Crystal, Space group, System, Method, Remark, Result
monoclinic MoTa3N4, No. 10, -, DFT-PBEsol, -, lattice parameter a 4.961 angstrom; cell parameter along the b axis 2.889 angstrom; unit-cell edge length c 5.800 angstrom; volumetric mass density 13.88 g/cc; avg. NN distance rNN 2.202 angstrom; β angle of the conventional unit cell 90.15 degrees
trigonal ordered PdSe1.5S0.5, No. 164, -, PET-OMat-S (machine-learned potential), doubtful: it includes the strain energy of another functional's geometry, formation enthalpy -0.3 eV per atom
Al5As3Sb2, Cm, -, DFT-r2SCAN, -, calculated minimum vertical band gap 1.540 eV
tetragonal Al4Mo2Sc, No. 139, "(101) facet, 16.5 Å thick film", DFT-r2SCAN, -, avg. NN distance rNN 2.627 angstrom; distance between the top and bottom atomic planes of the slab 14.97 angstrom; closest atom–atom distance 2.465 angstrom